| Crystal | Symmetry | System | Functional | Result | experimental value |
|---|---|---|---|---|---|
| ZnP2 | Pna21 | - | DD-RSH-CAM | theoretical band-gap energy 2.16 eV | ZnP2 (black modification (type 2)): band gap 1.6 eV (single crystal, 2 K, from C exciton series, E parallel to c) |
| La$_{2}$Al$_{2}$Se | R-3m, No. 166 | - | PET-MAD-S 1.6 (machine-learned potential) | lowest optical-branch frequency at the BZ center (negative for an imaginary mode) 81.43 cm⁻¹ | - |
| PtCuIn$_{4}$ | I422, No. 97 | - | DFT (r2SCAN) | electrical resistivity at 300 K 14.0 μΩ cm | - |
| TaNb2W2Mo | Cmmm | - | SG4 | bulk modulus K 250 GPa | - |
| Sc$_{5}$Nb$_{2}$O$_{12}$ | C2/m, No. 12 | -1.5% biaxial strain in the (100) plane | OFR2 | density of states within about 0.4 eV of the Fermi energy 0.058 states/eV per atom | - |
| InGaPSb | R3m, No. 160 | - | r²SCAN+SOC | theoretical band-gap energy 0.00 eV | - |
| GdIr2Ga2 | I4/mmm | - | DFT (r2SCAN) | heat of formation -0.78 eV per atom | - |
| α-quartz SiO2 | P3221 | at 4.5 GPa | DFT (PBEsol) | bulk modulus K 56 GPa | SiO2 (quartz, P3121) at ambient pressure: bulk modulus 36.4 GPa |